DFT results

SrCa2Au [P4mm, No. 99], Au_Ca^{0} defect (next to 4 Au, 8 Ca and 1 Sr), 32-atom supercell, referenced to the pure elements
functional: rMS-RPBEl
remark: doubtful: it includes the strain energy of another functional's geometry
E_form: -0.2 eV

Rb2NaMnH6(11-20) slab [P-3m1, No. 164], 8.9 Å thick
functional: MACE-MPA-0+D3(BJ) (machine-learned potential)
surface energy: 0.3 J m-2

Be2H3BO5 [P1], sheet, 1 layer
functional: HSE12s
calculated bandgap: 4.9 eV

CdAs2 [I4_122, No. 98], Mn_As defect, 1 of 16 replaced
functional: r²SCAN+rVV10
substitution energy: 1.9 eV

Ni8In2P [P4/mmm, No. 123], Te_P defect, 1 of 4 replaced
functional: DFT-r2SCAN
unit-cell parameter a: 3.707 Å
unit cell dimension c: 10.09 Å
mean dopant–neighbour distance over the 8 closest atoms: 2.421 Å
ΔV_atom/V_atom: 2.470 %

Pd8Ag, (100) surface slab, ~8 Å thick ({110} of the parent cubic lattice)
functional: DFT (LDA)
work function Φ: 4.9 eV

Zr2Fe3Si(10-10) slab [P6_3/mmc, No. 194], 4.3 Å thick
functional: HISS
magnetization M: 1.3 μB/atom

Y2Pd4Ga3Ge [P-4m2, No. 115], Pd_Ga^{0} defect (5-fold site), 30-atom supercell
functional: DFT-PBEsol
electronic density of states near the Fermi level (within about 0.4 eV): 0.513 states/eV per atom

TiW2Mo4Al [R-3m], neutral Ti vacancy, 32-atom cell, from the pure elements
functional: SG4
remark: doubtful: it includes the strain energy of another functional's geometry
E_form: 4.4 eV

Ni4Cu3Zn(100) slab [I4/mmm, No. 139], 5.9 Å thick
functional: HISS
calculated bandgap: 0.0 eV

Pt6In8Si [R-3, No. 148]
functional: WC
calculated bandgap: 0.0 eV

Sr3CaZn2, (110) film, about 8 Å thick, with Y for the outermost Ca
functional: WC
work function Φ: 1.5 eV

LuScTa2O8 [P2, No. 3], Mo_Ta defect (site 2 of 2), 1 of 4 replaced
functional: DFT (LDA)
net magnetic moment of the simulation cell (spin only): 1 μ_B
maximum local spin moment: 0.746 μ_B

Bi2S3O12 [C2/c, No. 15], As_O defect (site 1 of 6), 1 of 24 replaced
functional: DFT-HSE06
calculated HOMO-LUMO energy gap ΔE_HL: 2.440 eV
net magnetic moment of the simulation cell (spin only): 1 μ_B
maximum local spin moment: 0.428 μ_B

Ti6Ir7Al16 [Fm-3m, No. 225], Pd_Ir defect (site 1 of 2), 1 of 7 replaced
functional: HISS
electronic density of states near the Fermi level (within about 0.4 eV): 0.311 states/eV per atom

In2Al2AsSb3 [P1], neutral As interstitial, 32-atom cell
functional: DFT (LDA)
net magnetic moment of the simulation cell (spin only): 0.994 μ_B
maximum local spin moment: 0.415 μ_B

LaPd2Al4Si [P4/nmm, No. 129], Ga_Si defect, 1 of 4 replaced
functional: DFT-HSE06
substitution energy: 0.4 eV

Bi4Ge3O12 [I-43d, No. 220]
functional: HISS
calculated maximum gap around the Fermi energy: 5.775 eV
calculated HOMO-LUMO energy gap ΔE_HL: 5.775 eV
observed: band gap = 4.1 eV (eulytite, 298 K, approximate)

TiCoCu [P4/nmm, No. 129]
functional: DFT-PBEsol
unit-cell parameter a: 3.051 Å
unit cell dimension c: 7.970 Å

NbPtCu, (11-20) film, about 9 Å thick, with Li for the outermost Cu
functional: DFT-HSE06
calculated bandgap: 0.0 eV

Ti4SnTe8 [R-3m, No. 166], C_i^{0} defect, 26-atom supercell, referenced to the pure elements
functional: optB86b-vdW
remark: doubtful: it includes the strain energy of another functional's geometry
E_form: 1.1 eV

Sc2AsS(10-10) slab [R-3m, No. 166], 10.8 Å thick
functional: DFT-HSE06
calculated bandgap: 0.0 eV

Ti2GaN [P63/mmc], In substituting for Ti, 2.78% In
functional: DFT-r2SCAN
unit-cell parameter a: 3.005 Å
unit cell dimension c: 13.30 Å
mean dopant–neighbour distance over the 3 closest atoms: 2.532 Å
ΔV_atom/V_atom: 0.891 %

WFe2Al [P4/mmm], (110) surface, 16.1 Å film
functional: HSEsol
calculated bandgap: 0.0 eV

ordered ZnS0.25Te0.75 [P1, No. 1], V_Te^{0} defect (site 1 of 3), 32-atom supercell
functional: HISS
calculated maximum gap around the Fermi energy: 2.149 eV
calculated HOMO-LUMO energy gap ΔE_HL: 2.149 eV

LiAg3Cl4(100) slab [I-42m, No. 121], 8.7 Å thick
functional: DFT-r2SCAN
E_vac − E_CBM: 5.1 eV

PdIn2(111) slab [Fm-3m, No. 225], 7.3 Å thick
functional: DFT (LDA)
remark: doubtful
electronic density of states near the Fermi level (within about 0.2 eV): 0.479 states/eV per atom

Ti2WCu4Al [P2_1/m, No. 11]
functional: OFR2
remark: doubtful: it includes the strain energy of another functional's geometry
enthalpy of formation: 0.0 eV per atom

Ca2AgCu4Ga3 [C222, No. 21], Cd_Ga defect (5-fold site), 1 of 9 replaced
functional: DFT-PBEsol
electronic density of states near the Fermi level (within about 0.4 eV): 0.434 states/eV per atom

rutile GeO2, Mo_Ge defect, 1 of 16 replaced
functional: SCAN+rVV10
net magnetic moment of the simulation cell (spin only): 2 μ_B

Ag2CuTiS4 [I-42m, No. 121], V_Ti^{0} defect, 40-atom supercell
functional: r²SCAN+D3(BJ)-ATM
remark: doubtful: the average over energy may be far from the value at the Fermi level itself, and can even change the other way
electronic density of states near the Fermi level (within about 0.4 eV): 0.570 states/eV per atom

Co3Si2Ge2 [Cm, No. 8]
functional: SevenNet-0 (machine-learned potential)
atomic volume: 13 Å³ per atom